Calculated properties

| crystal | system | method | remark | result |
|---|---|---|---|---|
| surface reaction O2(ad) → 2 O(ad) on Ru(0001) with coadsorbed cyclopentadienyl at 1.9 nm⁻² | simulation cell of 1.59 nm² in the surface plane | rev-vdW-DF2 | this method missed its lab check on clean surfaces' barriers; an adsorbed state may be short-lived; the saddle is mainly another motion than the bond's breaking | activation barrier from the adsorbed reactant 0.19 eV |
| reaction Si2H6* → 2 SiH3* on Si-terminated tetragonal WSi2(112) | - | rev-vdW-DF2 | this method missed its lab check | activation barrier from the adsorbed reactant 0.55 eV; energy of the transition state relative to the gas-phase reactant 0.16 eV |
| cyclo[C(CH2CH3)(SiH2)CHCHCHCH]* → cyclo[C(CH2CH3)(SiH)CHCHCHCH]* + H* on Ru/Si-terminated CsCl-type RuSi(110) | - | r2SCAN+rVV10//rev-vdW-DF2 | the same calculation in rev-vdW-DF2 missed its lab check | activation barrier from the adsorbed reactant 0.60 eV |
| the reaction cyclo[CH2CH2CH2CH2CH2CH]* → cyclo[CH2CH2CH2CH2CHCH]* + H* on Si-terminated tetragonal MoSi2(112) | - | rev-vdW-DF2 | this method missed its lab check | activation barrier from the adsorbed reactant 1.76 eV |
| elementary step cyclo[CCH(O)CHCH2CHCH]* → cyclo[CCH(O)CHCHCHCH]* + H* on the Ir(211) surface | - | RPBE//rev-vdW-DF2 | - | activation barrier from the adsorbed reactant 0.65 eV |
| CF2CCHCCF* → CCCHCCF2* + F* on the Al-terminated θ-CuAl2(001) surface | - | optB88-vdW//rev-vdW-DF2 | the same calculation in rev-vdW-DF2 missed its lab check; the saddle has no imaginary mode on a rigid slab; the saddle is mainly another motion than the bond's breaking | activation barrier from the adsorbed reactant 0.09 eV; energy of the transition state relative to the gas-phase reactant -4.58 eV |
| the reaction CH3CHCH* → CH3CCH* + H* on Ni(111) | - | r2SCAN+rVV10//rev-vdW-DF2 | the same calculation in rev-vdW-DF2 missed its lab check | activation barrier from the adsorbed reactant 0.30 eV |
| Al(C2H5)2F_ad → Al(C2H5)2_ad + F_ad on Al-terminated γ-TiAl (110) | - | optB88-vdW//rev-vdW-DF2 | the same calculation in rev-vdW-DF2 missed its lab check; a reactant or product has no intact minimum | activation barrier from the adsorbed reactant 0.52 eV; energy of the transition state relative to the gas-phase reactant -1.09 eV |
| the reaction SiH2F2* → SiHF2* + H* on Mo(321) | - | rev-vdW-DF2 | this method missed its lab check; it probably has a faster way to split | activation barrier from the adsorbed reactant 0.01 eV; energy of the transition state relative to the gas-phase reactant -2.01 eV |
| CH3C(CH2)OH(a) → CH3C(CH)OH(a) + H(a) on the Rh(211) facet | - | rev-vdW-DF2 | this method missed its lab check | activation barrier from the adsorbed reactant 0.44 eV; energy of the transition state relative to the gas-phase reactant -1.35 eV |
| decomposition of surface-bound H2 to 2 surface-bound hydrogen atoms on the W(110) facet | - | r2SCAN+rVV10//rev-vdW-DF2 | the same calculation in rev-vdW-DF2 missed its lab check | activation barrier from the adsorbed reactant 0.02 eV; energy of the transition state relative to the gas-phase reactant -0.55 eV |
| cyclo[CH(SiH3)CHCHCHCH]* → Cp(ads) + SiH3* on the Si-terminated (110) surface of Mo3Si | - | rev-vdW-DF2 | this method missed its lab check | activation barrier from the adsorbed reactant 0.36 eV; energy of the transition state relative to the gas-phase reactant -1.66 eV |